Computed values

tetragonal Ca2Pd4Sn3Sb in P-4m2 by r²SCAN → real relative permittivity (n² − k²) at 633 nm -9.5, imaginary part of the dielectric function at 633 nm 9.7
Hf2CN in R-3m by r²SCAN → real relative permittivity (n² − k²) at 633 nm -3.4, imaginary part of the dielectric function at 633 nm 3.7
Y2Pd2Ag in P4/mbm by r²SCAN → real relative permittivity (n² − k²) at 633 nm -2.9, imaginary part of the dielectric function at 633 nm 10
tetragonal BaPt4Au8 in I4/mmm by r²SCAN → real relative permittivity (n² − k²) at 633 nm -3.8, imaginary part of the dielectric function at 633 nm 15
orthorhombic barium titanium selenide in C222_1 by r²SCAN+rVV10 → real relative permittivity (n² − k²) at 633 nm 9.1, imaginary part of the dielectric function at 633 nm 9.6
orthorhombic La4Pd3Ge in Pmm2 by r²SCAN → real relative permittivity (n² − k²) at 633 nm -1.8, imaginary part of the dielectric function at 633 nm 16
Y2Au2Sn in P42/mnm by r²SCAN → real relative permittivity (n² − k²) at 633 nm -0.74, imaginary part of the dielectric function at 633 nm 24
BaPd6Al12 in R-3m by r²SCAN → real relative permittivity (n² − k²) at 633 nm -0.69, imaginary part of the dielectric function at 633 nm 25